Calculations on V4Ir4Zn3Cu (space group I4mm, tetragonal) with r2SCAN yield a DOS near E_F (about ±0.4 eV) of 0.370 states/eV per atom. Calculations on Hf4Zn2Ga5 (space group P2/m, monoclinic) with PBEsol yield a DOS near E_F (about ±0.4 eV) of 0.426 states/eV per atom. With LDA, we obtain for NpB2Si (space group R-3m) a DOS near E_F (about ±0.4 eV) of 1.560 states/eV per atom, a spin polarization near E_F of 67.53 % and a max. atomic spin moment m_s of 3.079 Bohr magnetons. Calculations on HfTiVTa2C5 (space group Pm, monoclinic) with WC yield a DOS near E_F (about ±0.4 eV) of 0.330 states/eV per atom.